trigonal germanium dioxide (10-10)/yttrium scandate (110) interface
functional: r²SCAN+rVV10
smallest cross-interface atomic separation: 1.80 angstrom

Hf3MnIr2 (P4/mmm)
functional: r²SCAN
Vzz(Ir): -13.2 ×10²¹ V/m²
EFG asymmetry (Ir): 0.00

YCu4Co3O12 (Im-3)
functional: r²SCAN+U
Vzz(Y): 0.00 ×10²¹ V/m²

Li2NiAlO4 (P2/m)
functional: r²SCAN+U
energy separation to the next valence band of the same spin: 0.03 eV

RbMgHgBr5 (C2/c)
functional: r²SCAN+rVV10
Vzz(Hg): -8.98 ×10²¹ V/m²
EFG asymmetry (Hg): 0.74
abs(CQ) for Hg: 84.0 MHz
position of the highest-frequency peak in the mercury NQR spectrum: 45.7 MHz

Mg6AuZn2 (P-3m1)
functional: r²SCAN
Vzz(Au): 4.44 ×10²¹ V/m²
EFG asymmetry (Au): 0.00
abs(CQ) for Au: 58.8 MHz
position of the highest-frequency peak in the gold NQR spectrum: 29.4 MHz

WFe2Ni (I-4m2)
functional: r²SCAN + SOC
orbital moment of W for c-axis magnetisation: 0.035 μB
W orbital moment for magnetization along the a axis: 0.016 μB

MAX-phase Cr2AlC
functional: r²SCAN + SOC
magnetocrystalline anisotropy coefficient: 0.0031 MJ/m³
magnetocrystalline anisotropy (MCA): 0.0004 meV per magnetic atom

SrMg8Ir4 (I4/mmm)
functional: r²SCAN
universal anisotropy index A^U: 0.56

Mg2ZnO3 (Cmc21), vanadium substituting for magnesium
functional: r²SCAN with HSE06 band edges
remark: further charges may be stable
emission linewidth at room temperature for electron capture by the +2 charge state: 0.74 eV

Ag2HgGeSeS3 (Cm)
functional: r²SCAN
u_rms(Ge) along a at 298 K: 0.106 angstrom
√⟨u_b²⟩ of Ge at 298 K: 0.106 angstrom
rms displacement of Ge along c at 298 K: 0.110 angstrom
u_rms(Se) along a at 298 K: 0.122 angstrom
√⟨u_b²⟩ of Se at 298 K: 0.203 angstrom
rms displacement of Se along c at 298 K: 0.140 angstrom

Co5NiPt4 (Pmmm)
functional: r²SCAN
EFG asymmetry (Ni): 0.02

SrCeN2 (R-3m)
functional: GW (G₀W₀@r²SCAN)
calculated minimum direct band gap: 1.87 eV
calculated electronic band gap Eg with SOC included: 1.77 eV
calculated direct band gap with SOC: 1.77 eV

Ac4IrBr5 (Immm)
functional: r²SCAN+rVV10
Vzz(Ir): -44.3 ×10²¹ V/m²
EFG asymmetry (Ir): 0.51
abs(CQ) for Ir: 874 MHz
position of the highest-frequency peak in the iridium NQR spectrum: 455 MHz

C12H7CeN2O7 (Cc)
functional: HSE
calculated bandgap: 2.28 eV

TlMnVS3 (Cmcm)
functional: r²SCAN + SOC
Mn orbital magnetic moment (spin quantization axis along [−0.24 1 0.02]): 0.009 μB
Mn orbital magnetic moment (spin quantization axis along [1 0.02 −0.22]): 0.009 μB
V orbital magnetic moment (spin quantization axis along [1 0.02 −0.22]): -0.028 μB

FeIrAs4 (P2/m), 193Ir Mössbauer spectrum
functional: r²SCAN
quadrupolar splitting for Ir: 5.28 mm/s
Vzz(Ir): 32.4 ×10²¹ V/m²
EFG asymmetry (Ir): 0.58

Ba2BiO4 (C2)
functional: r²SCAN shifted to the HSE06 gap
optical constant n at 589 nm: 1.29

Tl2SrMnCl6 (R-3)
functional: r²SCAN + SOC
orbital moment of Mn for c-axis magnetisation: 0.004 μB
Mn orbital moment for magnetization along the a axis: 0.004 μB

C18H18AuN6NaO2S6 (P-1), Au-197 Moessbauer spectrometry
functional: r²SCAN+rVV10
quadrupolar splitting for Au: 2.25 mm/s
Vzz(Au): 19.9 ×10²¹ V/m²
EFG asymmetry (Au): 0.65

Hf2TiIrAu2Al3 (Amm2), Ir-193 Moessbauer spectrometry
functional: r²SCAN
quadrupolar splitting for Ir: -2.19 mm/s
Vzz(Ir): -14.1 ×10²¹ V/m²
EFG asymmetry (Ir): 0.21

TiMn2Ga4 (I4/mmm)
functional: r²SCAN + SOC
magnetocrystalline anisotropy coefficient: -0.74 MJ/m³
magnetocrystalline anisotropy (MCA): -0.24 meV per magnetic atom

Sr2BiAlS5 (Cmc21)
functional: r²SCAN
u_rms(Al) along a at 298 K: 0.087 angstrom
√⟨u_b²⟩ of Al at 298 K: 0.100 angstrom
rms displacement of Al along c at 298 K: 0.099 angstrom
u_rms(S) along a at 298 K: 0.095 angstrom
√⟨u_b²⟩ of S at 298 K: 0.109 angstrom
rms displacement of S along c at 298 K: 0.106 angstrom

YZr3Co8 (R3m)
functional: r²SCAN + SOC
orbital moment of Y for c-axis magnetisation: -0.014 μB
Y orbital moment for magnetization along the a axis: -0.013 μB